HfO₂ in P4₂/nmc, H on the O site
functional: r²SCAN
d_min(H–O), q = +3: 0.98 Å
off-center displacement of H (charge state +3): 2.01 Å

monoclinic ZrO₂, H interstitial
functional: HSE
d_min(H–O), q = +1: 0.98 Å
d_min(H–Zr), q = -1: 1.98 Å